Computed values

Calculations on BaCuAg in Amm2, No. 38 with optB88-vdW (remark: doubtful: it includes the strain energy of another functional's geometry) yield a mixing enthalpy with respect to P6/mmm BaAg$_2$ and P6/mmm BaCu$_2$ of 18.99 meV per atom.